LAK ΔSCF on r²SCAN geometries run on amorphous InGaZnO4 (cooled at 270 K/ps), metal with a share of the trapped electrons at an O vacancy holding one H (charge -1; with two electrons trapped on metals) (remark: not checked against measurements; a learned potential made the glass; most sites may ionize in a larger cell; some sites include a lasting rearrangement of the glass; most sites are probably less stable than at charge +1) finished: dispersion (1 s.d.) of gallium 2p core-level shifts among the 7 such sites occupied by gallium = 0.38 eV
r2SCAN run on C3≡Si• + CH3 near the polar-face SiO2/4H-SiC interface, 0.8 Å into the 4H-SiC from interface 1, the Si face, (0001), of 4H-SiC against SiO2 (remark: one site in one model; shallow levels aren't counted; a lower structure may be missing; its depth differs with its charge) finished: most stable charge state from the VBM to the CBM of 4H-SiC = 0.00 e
HSE06 on r²SCAN geometries run on a-InGaO (In:Ga = 1:5), O atom (bonded to 3 Ga; 2.72 Å from the defect) at an O vacancy holding one H (charge +1; as H on metal; the missing O was bonded to 3 Ga; nearest metals Ga at 1.8 Å, Ga at 1.9 Å, Ga at 2.2 Å, Ga at 3.6 Å and Ga at 3.8 Å) (remark: such values missed their lab check; a learned potential made the glass) finished: oxygen-17 quadrupolar coupling C_Q = 4.92 MHz
HSE06 ΔSCF on r²SCAN geometries run on HfSiO4 in I41/amd, La on Hf's site next to Si on Hf's site, charge -1, atom: Si with 5 O at 1.72 to 1.84 Å, part of the defect (remark: such values missed their lab check; the frozen core may make Si's shifts 10 to 20% too large) finished: ΔBE(Si 2p) vs. defect-free bulk = 2.18 eV
PBE0-D3(BJ)/SMD//B3LYP-D4 run on Si-N bond breaking by aqueous NH4⁺/HF2⁻ etchant in the Si nitride model cluster Si(NH2)F2-N(SiH3)2, 3 further explicit waters, etchant at 1 mol/L, its parts already together, associative path (remark: this method missed its lab check) finished: Gibbs free energy of the fourth intermediate (adduct) relative to the separated reactants at 25 °C = -35.7 kJ mol⁻¹, relative free energy ΔG of the Si–N bond-breaking transition state TS5 at 25 °C (separated reactants taken as zero) = -22.6 kJ mol⁻¹, Gibbs energy ΔG of the post-reactive complex relative to the reactants at infinite separation (25 °C) = -92.4 kJ mol⁻¹
RPBE//rev-vdW-DF2 run on AlH3(N(CH3)3) adsorbed on Mo(110) precovered with 2.3 acac per nm², 1.75 nm² cell, acac: acetylacetonate (remark: the same calculation in rev-vdW-DF2 missed its lab check on clean surfaces; it may split as it lands; the layer has a lower arrangement that the search missed) finished: adsorbate binding energy (negative = attractive) = -1.27 eV
harmonic transition-state theory on rev-vdW-DF2 run on reaction CoCp(CO)2* → Co(cyclo[CCHCHCHCH])(CO)2* + H* on Co/Si-terminated CoSi(100) precovered with 2.6 N(CH3)2 per nm², 1.56 nm² cell (remark: this method missed its lab check on clean surfaces' barriers; may be too fast, as any rise to the separated fragments isn't counted) finished: log10 of the reactive sticking coefficient at 300 °C, neglecting site blocking by the layer = 0.0
r²SCAN+rVV10 run on a single Ni adatom on monolayer 1T-PtSe2 finished: shortest distance to an Se atom at the transition state of the lowest-barrier hop = 2.18 Å, transition-state height above the clean surface's topmost atom, for the lowest-barrier hop = 0.99 Å, Bader charge at the saddle point for the most favorable hop = 0.33 e, absolute value of the Hirshfeld-projected spin moment on the adatom, easiest-hop TS = 0.00 μ_B
spin-polarized r²SCAN+rVV10 on geometries relaxed without spin run on a shorted capacitor of polar (Pca21) Hf0.5Zr0.5O2 (001) between Ta-ended TaN(111) electrodes, 8 cation planes thick, ordered alloy, rock-salt TaN strained to fit the film, abrupt single-domain model, polarization counted from cubic fluorite, with 1/2 O added for each outermost cation at its top interface, polarized away from the top interface (remark: not checked against measurements; an electrode reconstructed; an electrode reconstructed in the reference capacitor; includes any change in the interface's reconstruction) finished: uncorrected change in energy on oxygen uptake by the stoichiometric interface, with O2 at 0 K as reference = -5.46 eV per O added
r2SCAN run on ZrSiO4 in I41/amd, F on O's site next to P on Si's site, charge 0 (remark: such values missed their lab check) finished: oxygen 1s initial-state chemical shift in binding energy, referenced to the perfect lattice and averaged over the 2 atoms in the lower-valued of 2 distinct sets lying 3.8 Å from the centre of the defect = -0.21 eV, initial-state ΔE_B(O 1s) w.r.t. perfect crystal (one atom at r = 3.8 Å from defect center, higher-valued of 2 site types at this r) = -0.02 eV, initial-state ΔE_B(O 1s), defective minus perfect crystal, for a single atom 5.3 Å from the defect centre (lower signed value of 2 site types there) = -0.47 eV, initial-state ΔE_B(O 1s) w.r.t. perfect crystal (one atom at r = 5.3 Å from defect center, higher-valued of 2 site types at this r) = 0.18 eV
binary-encounter-Bethe (BEB) theory on G0W0 levels//ωB97X-D3(BJ) run on gaseous SnBr4, name: tin tetrabromide (remark: not checked against measurements) finished: total ionization cross section at an incident electron energy of 12 eV = 0.625 Å², total ionization cross section at an incident electron energy of 15 eV = 4.15 Å², total ionization cross section at an incident electron energy of 20 eV = 9.53 Å², total ionization cross section at an incident electron energy of 30 eV = 15.8 Å², total ionization cross section at an incident electron energy of 50 eV = 19.9 Å², total ionization cross section at an incident electron energy of 70 eV = 20.0 Å²
TASK on r²SCAN+rVV10 geometries run on HfS2 in space group P-3m1 doped to 3.1×10²⁰ cm⁻³ with As on the S sublattice (1.04% of sites), bulk layered crystal, periodic array of neutral dopants, at the undoped r2SCAN+rVV10 lattice, no spin-orbit coupling (remark: not checked against measurements) finished: computed second-lowest minority-spin in-gap impurity band, mean energy above the VBM = 0.86 eV, computed bottom of the second-lowest minority-spin impurity band in the gap above the valence band edge = 0.84 eV, computed maximum energy of the second-lowest minority-spin in-gap impurity band above the VBM = 0.87 eV, filling of the second-lowest minority-spin dopant-induced band in the gap = 0.0 %, localisation on As of the second-lowest minority-spin in-gap impurity band = 37 %, fraction of the second-lowest minority-spin in-gap impurity band localized on the neighbors of As = 23 %
r²SCAN on r²SCAN+rVV10 geometries run on amorphous SiO2 with 4.1 OH per nm², N atom (in C6H16N2Zr; bonded to 2 C and Zr; one of 2 alike) of the adsorbed product of the step O-H* + O-Zr(NEtMe)3* → (O)2Zr(NEtMe)2* + HNEtMe (earlier: Zr(NEtMe)4 binds at O-H and loses NEtMe as HNEtMe), coverage 0.69 per nm² (remark: one small patch, and a learned potential made the glass; the surface is metastable, as it has a lower form; the product may have lower forms) finished: Bader charge on N in the ground state = -1.28 e, final-state partial charge on N from Bader analysis, including the charge of the core hole = -1.20 e, increase in the adsorbate's Bader electron population with the core hole (an overestimate of the charge transfer) = 0.15, range of initial-state N 1s core-level shifts among like atoms (max − min) = 0.16 eV
r2SCAN run on In-Ga-Zn oxide (amorphous, 10:1:1 metal atomic ratio), In atom (neighbours O at 2.12, 2.17, 2.18, 2.21 and 2.39 Å; H at 1.82 Å; nearest metal Ga at 3.15 Å; 1.82 Å from the defect) at an O vacancy with one H 2.6 Å away (charge -1; as H on metal; the missing O was bonded to 3 In; the metals nearest to the vacant site are In at 1.9 Å, In at 2.2 Å, In at 2.3 Å, In at 2.9 Å and Zn at 3.2 Å) (remark: not checked against measurements; a learned potential made the glass; it may ionize in a larger cell; metals trap two of the electrons, and in HSE06 such forms are almost never as stable as charge +1; without the cell's charged background, about 0.2 eV higher per unit of positive charge; with the core hole its sign may differ) finished: In 1s XPS binding energy shift (initial-state approximation) referenced to the mean of all In sites in the defect-free film = -0.22 eV, defect-induced initial-state shift in the In 1s binding energy of the same atom = -0.24 eV
HSE06 ΔSCF on r²SCAN+rVV10 geometries run on (0001) face of wurtzite-structure ZnO after hydroxylation, carrying 5.6 OH bridges per nm², surface Zn atom (bonded to 4 O; 1.3 Å below the adsorbate-free surface's top heavy atom; Zn-O 1.93 to 2.02 Å) beside reacted SiH4 (split into SiH3 (on O) and H (on Zn)), coverage 0.92 per nm² (remark: its lab check passed, but had no case like this; the slab has an unscreened polarization field; the slab's own field lowers the top's lines by roughly 0.2 eV against the substrate's; other products may be lower) finished: E_B(Zn 2p3/2) − E_B(substrate Zn 2p3/2) = 0.04 eV
r²SCAN on HSE06 geometries run on zinc-blende gallium arsenide, sulfur on the arsenic site neighboring a gallium monovacancy, charge -1, spin 1/2, about Cs symmetry, nucleus: As with 3 Ga at 2.43 to 2.47 Å, with the most spin, mean of 2 alike (remark: the isotropic part lacks core polarization; in a test radical the isotropic part was over 25% off the all-electron value) finished: ⁷⁵As isotropic hfcc = 362 MHz, b(⁷⁵As) (anisotropic hf term, A∥ = a + 2b) = 80.7 MHz
optB88-vdW//rev-vdW-DF2 run on reaction HCOOH* + F* → HCOO* + HF* on Ir(211) precovered with 12.8 F per nm², 1.09 nm² cell (remark: the same calculation in rev-vdW-DF2 missed its lab check on clean surfaces' barriers; the layer rearranges into a higher form than its reference, and a lower one may exist) finished: activation energy E_a (reference: reactants adsorbed separately) = 1.04 eV
r²SCAN on HSE06 geometries run on 2H-aluminum nitride, carbon on the nitrogen site neighboring lithium on the aluminum site, charge -2, spin 1/2, about C3v symmetry, nucleus: C with 3 Al at 1.89 Å and 1 Li at 2.21 Å, part of the defect and with the most spin (remark: in a test radical the isotropic part was over 25% off the all-electron value) finished: ¹³C Fermi contact term a = 93.8 MHz, b(¹³C) (where A∥ = a + 2b) = 61.3 MHz
r²SCAN on HSE06 geometries run on bixbyite In2O3 in Ia-3, Sn on In's site next to interstitial O, charge 0, spin 1/2, on the In site with 6 O at a mean 2.19 Å, about C1 symmetry, nucleus: In with 6 O at 2.09 to 2.21 Å, 3.84 Å from the atom with the most spin (remark: this charge is never the stable one) finished: quadrupolar coupling constant C_Q of ¹¹⁵In = 140 MHz, net unpaired spin inside the atomic Voronoi polyhedron = 0.002 electrons
HSE06 ΔSCF run on pseudomorphic Si0.5Ge0.5 on Si(001), Ge atom (bonded to 3 Si at 2.39 to 2.48 Å; 2.0 Å from the defect's centre; 7.8 Å into the Si0.5Ge0.5 from the other interface) at a Si vacancy (charge -2; 7.7 Å into the Si0.5Ge0.5 from the interface) in a stack (remark: atoms' shifts narrowly missed their lab check; one small model of the interface; not converged with the cell's size) finished: ΔE_B(Ge 2p) with respect to the mean E_B inside the Si0.5Ge0.5 without the defect = -1.08 eV
HSE06 run on beta-gallium(III) oxide in C2/m, #12, gold on the gallium site, charge +1, spin 1/2, on the Ga site with 6 O at a mean 2.00 Å, about C1 symmetry, nucleus: O with 2 Ga at 1.87 to 2.00 Å and 1 Au at 2.00 Å, 2.0 Å from the atom with the most spin finished: isotropic ¹⁷O HFCC = -12.6 MHz, ¹⁷O dipolar hyperfine coupling T (A∥ = a_iso + 2T) = -6.12 MHz, net unpaired spin inside the atomic Voronoi polyhedron = 0.032 electrons, integrated s spin density inside the atomic PAW sphere = 0.002 electrons, site-projected net spin of p character (PAW sphere) = 0.028 electrons
transition-state theory on RPBE with r²SCAN+rVV10's prefactor run on isolated Ti adatom on Cu(111) at an A step (square microfacet) (remark: the same calculation in r2SCAN+rVV10 missed its lab check on barriers; the adatom is metastable, as it's lower once it enters or rearranges the surface; only a scale, as the barrier is under 3 kT) finished: on-terrace surface-diffusion hopping rate per path at 25 °C = 2.5e+11 s⁻¹, on-terrace surface-diffusion hopping rate per path at 100 °C = 3.5e+11 s⁻¹, on-terrace surface-diffusion hopping rate per path at 250 °C = 5.2e+11 s⁻¹, on-terrace surface-diffusion hopping rate per path at 400 °C = 6.5e+11 s⁻¹
HSE06 run on quartz-type germania, fluorine on the oxygen site neighboring hafnium on the germanium site, charge 0, spin 1/2, about C1 symmetry, nucleus: F with 1 Hf at 1.97 Å, part of the defect, 2.41 Å from the atom with the most spin (remark: this charge is never the stable one; in a test radical the isotropic part was over 25% off the all-electron value) finished: ¹⁹F isotropic hyperfine interaction A_iso = 459 MHz, axial component b of the fluorine-19 hyperfine interaction (A∥ = a_iso + 2b) = 163 MHz
HSE06+rVV10 on r²SCAN+rVV10 geometries run on single Re atom on free-standing ML 1H-WSe2 with a pair of nearest-neighbour vacant Se columns, where it lands, in a periodic sheet of 77 atoms finished: energy of the highest occupied state referenced to the atom-side vacuum level = -5.04 eV, absolute LUMO level on the vacuum scale, atom side = -4.24 eV
LDA run on monoclinic (P21/c) Hf0.75Zr0.25O2 with Mg on 6.25% of the cation sites and compensating vacancies on 3.12% of the O sites, stress-free, one quasi-random Hf23Zr7Mg2O62 cell (remark: not checked against measurements) finished: shortest cell edge in the pseudocubic setting = 5.069 Å, second-longest pseudocubic lattice parameter = 5.115 Å, long-axis lattice parameter of the pseudocubic cell = 5.230 Å
vdW-DF2 run on Sn(NMe2)4 adsorbed on clean Ni(111), coverage 1.20 per nm², intact finished: shortest N-Ni bond length between adsorbate and surface = 2.02 Å
rev-vdW-DF2 run on a single Nb adatom on bare β-Mo2N(001) (remark: the same calculation in r2SCAN+rVV10 missed its lab check on barriers; the adatom is metastable, as it's lower once it enters or rearranges the surface) finished: adatom migration barrier for hopping in the most favorable direction = 0.675 eV
r2SCAN run on wurtzite gallium nitride in P6_3mc, #186, arsenic on the nitrogen site neighboring boron on the gallium site, charge +4, C1 symmetry (remark: further local modes may be missing) finished: mean separation of the defect's boron atom from 2 neighbouring nitrogen atoms = 1.457 Å, net integrated spin magnetization = 0 μ_B
PBEsol on r²SCAN geometries run on TiAlN2 in I4_1/amd, #141, vacancy-assisted diffusion of substitutional gallium on nitrogen sites, an ordered alloy (remark: not checked against measurements; activation energies built on it missed their lab check) finished: activation energy for migration in three dimensions = 3.38 eV, highest transition-state energy among the impurity hops, referenced to the ground-state impurity–vacancy complex = 0.93 eV
r²SCAN-D4//ωB97X-D3(BJ) run on the reactant complex of the gas-phase ligand exchange Ir(acac)3 + AlH3 → IrH(acac)2 + AlH2(acac), singlet; acac: acetylacetonate (remark: not checked against measurements) finished: relative enthalpy at 298 K (vs. separated reactants) = -86.7 kJ mol⁻¹
HSE06 run on hexagonal La2O3 in P-3m1, Ge on La's site, net spin 0 μB at charge +1 and 1 μB at charge 0 (remark: one charge is never the lowest (negative U)) finished: trap level E_t − E_v (0/1+) = 4.03 eV, donor ionization energy (0/1+) = 1.21 eV
HSE06 on r²SCAN geometries run on In-Ga-Zn oxide (amorphous, 1:2:1 metal atomic ratio), In atom (bonded to 6 O; to 5 O without the defect; 3.86 Å from the defect) at interstitial H (charge -1; as a hydroxyl; nearest metals Ga at 2.4 Å, Ga at 2.5 Å, In at 3.1 Å, Ga at 3.3 Å and Ga at 3.3 Å) (remark: such values missed their lab check, which had only other elements; a learned potential made the glass; metals trap two of the electrons, and in HSE06 such forms are almost never as stable as charge +1; includes a lasting rearrangement of the glass) finished: QCC C_Q for In-115 = -175 MHz